Computed values

SrHOBr (P6_3mc) by LAK → volume 20 A^3/atom
Be2SeTe (P-4m2) by SG4 → relative permittivity εr (electronic contribution, averaged over directions) 7.075, long-wavelength refractive index n∞ averaged over polarisation directions 2.660, birefringence (ne − no) 0.002
Al4As3Sb (Pmm2) by r²SCAN → longest Sb–X distance (X = first-shell neighbor) 2.640 Å
BaAlGaB2O7 (R3), +1.2% uniaxial strain along [11-20] by r²SCAN (remark: without LO-TO splitting) → ω_max(Γ) 1304 1/cm
wolframite InTaO4 (P2/c), +0.5% biaxial strain in the (001) plane by HSE06 → calculated band gap 5.3 eV
Al4S4BrClI2 (P1) by MACE-MPA-0+D3(BJ) (machine-learned potential) → bulk modulus B0 12 GPa
MgBeGe2As4 (I-4) by HSE12s → calculated minimum direct band gap 1.578 eV, harmonic mean of the directional hole effective masses 0.211 m0
Ni7Ge (Fm-3m), +3.6% biaxial strain in the (001) plane by HSE12 (remark: doubtful) → strain energy per atom -13.43 meV atom⁻¹, mean in-plane normal stress in the tension-positive convention 9.671 GPa